First-principles data

MACE-MPA-0 (machine-learned potential) predicts that MgCdSSe (space group R3m) (+1.5% uniaxial strain along [0001]) has a volume of 26.9 Å³ per atom. GGA-PBEsol gives Cd3HgSe4 (space group Pmm2) a volume of 28.3 Å³ per atom. LAK predicts that Re4TaTi (space group F-43m, no. 216) (remark: doubtful: it includes the strain energy of another functional's geometry) has a heat of formation of -0.24 eV per atom. PET-OMAD-S (machine-learned potential) predicts that Zn4Sc3Si4 (space group Immm, no. 71) (-2.4% uniaxial strain along [010]) has a volume of 15.8 Å³ per atom. HSE gives CaIrPb2 (space group Cmcm) (+2% biaxial strain in the (001) plane, other dimensions held) an electronic DOS in a window of about ±0.2 eV centered on the Fermi energy of 0.411 states/eV per atom, a strain energy E_s of 8.810 meV per atom and a mean in-plane stress (negative in compression) of 2.797 GPa. r2SCAN+D3(BJ) predicts that HfVS4 (space group C2/m) has a volume of 19.9 Å³ per atom. r2SCAN+D3(BJ) predicts that octafluoronaphthalene (C10F8) (remark: doubtful: the cell may not be fully relaxed) has a lattice constant a of 9.130 angstrom, a b lattice parameter of 6.081 angstrom and a conventional unit cell angle β of 116.7 degrees. MACE-MPA-0 (machine-learned potential) gives CaZnO2 (space group Pmmn) a volume of 12.1 Å³ per atom.